DFT results

PET-OMat-S (machine-learned potential) gives Mn₃Co₇ [P4/mmm, tetragonal] (remark: not the ground state) a Voigt–Reuss–Hill shear modulus of 107.9 GPa, a VRH Young's modulus of 254.1 GPa, an elastic stiffness constant C11 of 310.6 GPa, an elastic stiffness constant C12 of 12.87 GPa, an elastic stiffness constant C13 of 87.40 GPa and an elastic stiffness constant C33 of 190.2 GPa.

SevenNet-0 (machine-learned potential) gives WInO₄ [Cmmm, orthorhombic] (remark: doubtful: it relaxed to a cell whose proportions differ from the given one's by over 8%) a Voigt–Reuss–Hill shear modulus of 62.98 GPa, a VRH Young's modulus of 170.1 GPa, a Voigt-Reuss-Hill Poisson ratio ν_VRH of 0.351, a polycrystalline longitudinal sound velocity of 5.883 km/s, a shear sound speed (polycrystalline) of 2.822 km/s and a Debye temperature from elastic wave velocities of 405.0 K.

MACE-MPA-0 (machine-learned potential) gives Mg₂Zn₄Se₄TeS [Cm, monoclinic] a Voigt–Reuss–Hill shear modulus of 21.23 GPa, a VRH Young's modulus of 55.81 GPa, a maximum phonon frequency at Γ (simulation cell) of 309.6 cm-1, an alloy formation enthalpy from the Imm2 parent compounds MgZn₂Se₂Te and MgZn₂Se₂S of 8.524 meV per atom, a Voigt-Reuss-Hill Poisson ratio ν_VRH of 0.315 and a polycrystalline longitudinal sound velocity of 4.264 km/s.

SevenNet-l3i5 (machine-learned potential) predicts that Co₄FeNi₃ [P6̄m2, hexagonal] has a Voigt–Reuss–Hill shear modulus of 74.11 GPa, a VRH Young's modulus of 196.5 GPa, an elastic stiffness constant C11 of 289.7 GPa, an elastic stiffness constant C12 of 171.8 GPa, an elastic stiffness constant C13 of 95.96 GPa and an elastic stiffness constant C33 of 388.8 GPa.

Hartree-Fock gives Al₂Si₂SO₅ [Cm, monoclinic] a Voigt–Reuss–Hill shear modulus of 96.68 GPa, a VRH Young's modulus of 240.9 GPa, a maximum phonon frequency at Γ (simulation cell) of 966.3 cm-1, an alloy formation enthalpy from the P3̄1m parent compounds AlSiO₃ and AlSiS₃ of 109.4 meV per atom, a Voigt-Reuss-Hill Poisson ratio ν_VRH of 0.246 and a polycrystalline longitudinal sound velocity of 9.549 km/s.

PET-OMat-S (machine-learned potential) gives Ta4NbGe [Amm2] a Voigt–Reuss–Hill shear modulus of 51.56 GPa, a VRH Young's modulus of 141.0 GPa, a maximum phonon frequency at Γ (simulation cell) of 210.5 cm-1, an alloy formation enthalpy from the Cmmm parent compounds Nb₅Ge and Ta₅Ge of 1.736 meV per atom, a Voigt-Reuss-Hill Poisson ratio ν_VRH of 0.368 and a polycrystalline longitudinal sound velocity of 4.214 km/s.

DFT (PBEsol) predicts that VMoF₆ [R3̄, rhombohedral] has a Voigt–Reuss–Hill shear modulus of 26.56 GPa, a VRH Young's modulus of 59.69 GPa, an elastic stiffness constant C11 of 54.73 GPa, an elastic stiffness constant C12 of -9.28 GPa, an elastic stiffness constant C13 of 26.91 GPa and an elastic stiffness constant C33 of 76.33 GPa.

PET-OMat-S (machine-learned potential) predicts that IrNiPd₄ [Amm2, orthorhombic] has a Voigt–Reuss–Hill shear modulus of 48.83 GPa, a VRH Young's modulus of 134.9 GPa, a maximum phonon frequency at Γ (simulation cell) of 224.4 cm-1, an alloy formation enthalpy from the Amm2 parent compounds IrNi₅ and IrPd₅ of 29.51 meV per atom, a Voigt-Reuss-Hill Poisson ratio ν_VRH of 0.381 and a polycrystalline longitudinal sound velocity of 4.444 km/s.

EAM (force field) gives Ag₆Al [R3̄, rhombohedral] a Voigt–Reuss–Hill shear modulus of 29.97 GPa, a VRH Young's modulus of 81.67 GPa, an elastic stiffness constant C11 of 149.7 GPa, an elastic stiffness constant C12 of 78.76 GPa, an elastic stiffness constant C13 of 69.15 GPa and an elastic stiffness constant C33 of 158.7 GPa.

SevenNet-l3i5 (machine-learned potential) gives MnFePtNi₉ [Amm2, orthorhombic] a Voigt–Reuss–Hill shear modulus of 74.38 GPa, a VRH Young's modulus of 198.6 GPa, a maximum phonon frequency at Γ (simulation cell) of 274.3 cm-1, an alloy formation enthalpy from the Cmmm parent compounds Fe₂PtNi₉ and Mn₂PtNi₉ of -0.278 meV per atom, a Voigt-Reuss-Hill Poisson ratio ν_VRH of 0.335 and a polycrystalline longitudinal sound velocity of 5.430 km/s.

PET-OMat-S (machine-learned potential) gives ordered InP₀.₈As₀.₂ [I4̄, tetragonal] a Voigt–Reuss–Hill shear modulus of 30.31 GPa, a VRH Young's modulus of 76.99 GPa, an elastic stiffness constant C11 of 89.46 GPa, an elastic stiffness constant C12 of 35.15 GPa, an elastic stiffness constant C13 of 42.71 GPa and an elastic stiffness constant C33 of 82.47 GPa.

PET-OMat-S (machine-learned potential) gives Ag₂SnSe₃ [Cmc2₁, orthorhombic] a Voigt–Reuss–Hill shear modulus of 12.38 GPa, a VRH Young's modulus of 33.83 GPa, a Voigt-Reuss-Hill Poisson ratio ν_VRH of 0.366, a polycrystalline longitudinal sound velocity of 3.266 km/s, a shear sound speed (polycrystalline) of 1.500 km/s and a Debye temperature from elastic wave velocities of 164.3 K.

hybrid DFT (HSE06) predicts that CaCu₃SiGe₃O₁₂ [R3̄, rhombohedral] has a Voigt–Reuss–Hill shear modulus of 151.4 GPa, a VRH Young's modulus of 377.1 GPa, a max. atomic spin moment ms of 0.755 μ_B, an alloy formation enthalpy from the Im3̄ parent compounds CaCu₃Ge₄O₁₂ and CaCu₃Si₄O₁₂ of 6.304 meV per atom, a Voigt-Reuss-Hill Poisson ratio ν_VRH of 0.245 and a polycrystalline longitudinal sound velocity of 8.579 km/s.

EAM (force field) predicts that Fe3Ni2Pt4 [Imm2] has a Voigt–Reuss–Hill shear modulus of 51.96 GPa, a VRH Young's modulus of 143.2 GPa, a maximum phonon frequency at Γ (simulation cell) of 254.2 cm-1, an alloy formation enthalpy from the I4/mmm parent compounds Fe₅Pt₄ and Ni₅Pt₄ of -4.532 meV per atom, a Voigt-Reuss-Hill Poisson ratio ν_VRH of 0.378 and a polycrystalline longitudinal sound velocity of 4.105 km/s.

PET-OMat-S (machine-learned potential) gives Fe₅NiAl₆ [Cmmm, orthorhombic] a Voigt–Reuss–Hill shear modulus of 84.30 GPa, a VRH Young's modulus of 216.3 GPa, a Voigt-Reuss-Hill Poisson ratio ν_VRH of 0.283, a polycrystalline longitudinal sound velocity of 6.905 km/s, a shear sound speed (polycrystalline) of 3.800 km/s and a Debye temperature from elastic wave velocities of 553.1 K.

SevenNet-0 (machine-learned potential) gives Zr₂TiRuN₄ [P2₁/m, monoclinic] a Voigt–Reuss–Hill shear modulus of 45.49 GPa, a VRH Young's modulus of 126.5 GPa, a Voigt-Reuss-Hill Poisson ratio ν_VRH of 0.390, a polycrystalline longitudinal sound velocity of 5.973 km/s, a shear sound speed (polycrystalline) of 2.535 km/s and a Debye temperature from elastic wave velocities of 379.5 K.

MACE-MPA-0 (machine-learned potential) predicts that Mg₄Ag₄BiSb₃ [I4mm, tetragonal] has a Voigt–Reuss–Hill shear modulus of 13.23 GPa, a VRH Young's modulus of 36.51 GPa, a maximum phonon frequency at Γ (simulation cell) of 198.4 cm-1, an alloy formation enthalpy from the P4/nmm parent compounds MgAgBi and MgAgSb of 4.966 meV per atom, a Voigt-Reuss-Hill Poisson ratio ν_VRH of 0.380 and a polycrystalline longitudinal sound velocity of 3.199 km/s.

MACE-MPA-0 (machine-learned potential) predicts that TaNb₃Sn₂O₁₂ [P1, triclinic] has a Voigt–Reuss–Hill shear modulus of 41.94 GPa, a VRH Young's modulus of 108.7 GPa, a maximum phonon frequency at Γ (simulation cell) of 830.4 cm-1, an alloy formation enthalpy from the C2/c parent compounds Ta₂SnO₆ and Nb₂SnO₆ of 0.320 meV per atom, a Voigt-Reuss-Hill Poisson ratio ν_VRH of 0.295 and a polycrystalline longitudinal sound velocity of 4.899 km/s.

GFN1-xTB (tight binding) gives Ge₅Si [P31m, trigonal] a Voigt–Reuss–Hill shear modulus of 33.47 GPa, a VRH Young's modulus of 86.68 GPa, an elastic stiffness constant C11 of 120.7 GPa, an elastic stiffness constant C12 of 52.73 GPa and an elastic stiffness constant C13 of 38.43 GPa.

PET-OMat-S (machine-learned potential) predicts that MgCuP [P-62m] has a Voigt–Reuss–Hill shear modulus of 47.99 GPa, a VRH Young's modulus of 123.2 GPa, an elastic stiffness constant C11 of 170.5 GPa, an elastic stiffness constant C12 of 58.81 GPa, an elastic stiffness constant C13 of 55.72 GPa and an elastic stiffness constant C33 of 172.2 GPa.

PET-MAD-S 1.6 (machine-learned potential) gives Y₅ScAl₄ [P4/mmm, tetragonal] a Voigt–Reuss–Hill shear modulus of 37.43 GPa, a VRH Young's modulus of 91.82 GPa, an elastic stiffness constant C11 of 87.24 GPa, an elastic stiffness constant C12 of 38.47 GPa, an elastic stiffness constant C13 of 43.58 GPa and an elastic stiffness constant C33 of 77.88 GPa.

MACE-MPA-0 (machine-learned potential) gives La2YRhPd2Sn3 [Amm2] a Voigt–Reuss–Hill shear modulus of 34.63 GPa, a VRH Young's modulus of 91.01 GPa, a Voigt-Reuss-Hill Poisson ratio ν_VRH of 0.314, a polycrystalline longitudinal sound velocity of 3.959 km/s, a shear sound speed (polycrystalline) of 2.062 km/s and a Debye temperature from elastic wave velocities of 239.7 K.

SevenNet-l3i5 (machine-learned potential) predicts that FePt₃Au₂ [C2/m, monoclinic] has a Voigt–Reuss–Hill shear modulus of 45.82 GPa, a VRH Young's modulus of 127.6 GPa, a maximum phonon frequency at Γ (simulation cell) of 183.0 cm-1, a Voigt-Reuss-Hill Poisson ratio ν_VRH of 0.393, a polycrystalline longitudinal sound velocity of 3.770 km/s and a shear sound speed (polycrystalline) of 1.586 km/s.

SevenNet-0 (machine-learned potential) predicts that Hf₃Pd₂In₃ [P6̄2m, hexagonal] has a Voigt–Reuss–Hill shear modulus of 20.13 GPa, a VRH Young's modulus of 57.28 GPa, an elastic stiffness constant C11 of 149.8 GPa, an elastic stiffness constant C12 of 116.8 GPa, an elastic stiffness constant C13 of 108.7 GPa and an elastic stiffness constant C33 of 143.1 GPa.

PET-OMAD-S (machine-learned potential) gives Y₆AsSe₅ [C2/m, monoclinic] a Voigt–Reuss–Hill shear modulus of 29.79 GPa, a VRH Young's modulus of 79.88 GPa, a Voigt-Reuss-Hill Poisson ratio ν_VRH of 0.341, a polycrystalline longitudinal sound velocity of 4.535 km/s, a shear sound speed (polycrystalline) of 2.228 km/s and a Debye temperature from elastic wave velocities of 261.4 K.

MACE-MPA-0 (machine-learned potential) gives Nb₂Co₃Sn [P6₃/mmc, hexagonal] a Voigt–Reuss–Hill shear modulus of 61.27 GPa, a VRH Young's modulus of 166.8 GPa, an elastic stiffness constant C11 of 317.7 GPa, an elastic stiffness constant C12 of 142.7 GPa, an elastic stiffness constant C13 of 156.1 GPa and an elastic stiffness constant C33 of 264.9 GPa.

DFT (PBEsol) predicts that InGa₂AsSb₂ [Imm2, orthorhombic] has a Voigt–Reuss–Hill shear modulus of 29.43 GPa, a VRH Young's modulus of 74.45 GPa, a Voigt-Reuss-Hill Poisson ratio ν_VRH of 0.265 and an empirically estimated Vickers hardness of 4.444 GPa.

PET-OMat-S (machine-learned potential) gives Ag₂NiAu [Cmmm, orthorhombic] a Voigt–Reuss–Hill shear modulus of 32.12 GPa, a VRH Young's modulus of 88.37 GPa, a Voigt-Reuss-Hill Poisson ratio ν_VRH of 0.376, a polycrystalline longitudinal sound velocity of 3.624 km/s, a shear sound speed (polycrystalline) of 1.618 km/s and a Debye temperature from elastic wave velocities of 215.9 K.

MACE-MPA-0 (machine-learned potential) gives Fe₃NiGa₁₂ [Amm2, orthorhombic] a Voigt–Reuss–Hill shear modulus of 50.80 GPa, a VRH Young's modulus of 128.6 GPa, a maximum phonon frequency at Γ (simulation cell) of 315.3 cm-1, an alloy formation enthalpy from the P42/mnm parent compounds NiGa₃ and FeGa₃ of -5.703 meV per atom, a Voigt-Reuss-Hill Poisson ratio ν_VRH of 0.266 and a polycrystalline longitudinal sound velocity of 4.796 km/s.

PET-OMAD-S (machine-learned potential) predicts that Zr₆ZnBi₂ [P6̄2m, hexagonal] has a Voigt–Reuss–Hill shear modulus of 44.86 GPa, a VRH Young's modulus of 116.7 GPa, an elastic stiffness constant C11 of 160.5 GPa, an elastic stiffness constant C12 of 71.59 GPa, an elastic stiffness constant C13 of 76.41 GPa and an elastic stiffness constant C33 of 117.7 GPa.

PET-MAD-S 1.6 (machine-learned potential) predicts that ZrHgS₂ [R3̄m, rhombohedral] has a Voigt–Reuss–Hill shear modulus of 11.77 GPa, a VRH Young's modulus of 28.65 GPa, an elastic stiffness constant C11 of 82.59 GPa, an elastic stiffness constant C12 of 14.45 GPa, an elastic stiffness constant C13 of -1.70 GPa and an elastic stiffness constant C33 of 15.71 GPa.

EAM (force field) gives Ag₄Au₅Cu [P2/m, monoclinic] a Voigt–Reuss–Hill shear modulus of 35.43 GPa, a VRH Young's modulus of 98.12 GPa, a maximum phonon frequency at Γ (simulation cell) of 169.5 cm-1, a Voigt-Reuss-Hill Poisson ratio ν_VRH of 0.385, a polycrystalline longitudinal sound velocity of 3.545 km/s and a shear sound speed (polycrystalline) of 1.534 km/s.